DFT results

Task: estimate the PBE0-D3(BJ)//ωB97X-D3(BJ) result for gaseous Co(cyclo[C(CH2CH2)CHCHCHCH])(EtCp) (remark: a species has a lower, rearranged form).
Answer: energy of the singlet relative to the triplet 16.5 kJ/mol

Q: What does PW6B95-D3(BJ)//ωB97X-D3(BJ) give for gaseous Re(HCOO)Cl4 (remark: the singlet is spin-contaminated, so the true gap may be twice this; strong spin-orbit coupling is left out)?
A: The energy of the singlet relative to the triplet is 25.7 kJ/mol.